Simulation summary

When the (Be_Ga–V_Ga) defect complex in monoclinic Ga2O3 (charge -1, spin 1/2, on the Ga site with 4 O at a mean 1.84 Å and the Ga site with 6 O at a mean 2.00 Å, about C1 symmetry, nucleus: Ga with 4 O at 1.80 to 1.97 Å, 2.78 Å from the atom with the most spin) is calculated with r2SCAN on HSE06 geometries (remark: this charge is never the stable one; the ground state is unsure; the isotropic part lacks core polarization; in a test radical the isotropic part was over 25% off the all-electron value), the Fermi contact term for ⁶⁹Ga is -55.5 MHz and the Ga-69 dipolar hyperfine constant A_dip (A∥ = A_iso + 2A_dip) is 1.87 MHz.

We ran DD-PBE0 on HSE06 geometries on B on Ga's site next to Fe on Ga's site in wurtzite GaN (P63mc) (charge +1, spin 3, about C1 symmetry, nucleus: Ga with 4 N at 1.95 to 1.96 Å, 3.23 Å from the atom with the most spin) (remark: a state with opposed spins is lower; not HSE06's ground state; the isotropic part lacks core polarization) and found that its Fermi contact term for ⁶⁹Ga is 6.13 MHz and its Ga-69 dipolar hyperfine constant A_dip (A∥ = A_iso + 2A_dip) is 0.90 MHz.

When the (N_As–S_As) defect complex in ZB GaAs (charge 0, spin 1/2, about Cs symmetry, nucleus: Ga with 4 As at 2.45 to 2.47 Å, 7.57 Å from the atom with the most spin) is calculated with r2SCAN on HSE06 geometries (remark: this charge is never the stable one; probably depends on the cell's size; rough, as it's sensitive to the k-mesh; the isotropic part lacks core polarization; in a test radical the isotropic part was over 25% off the all-electron value), the Fermi contact term for ⁶⁹Ga is 101 MHz and the Ga-69 dipolar hyperfine constant A_dip (A∥ = A_iso + 2A_dip) is 2.08 MHz.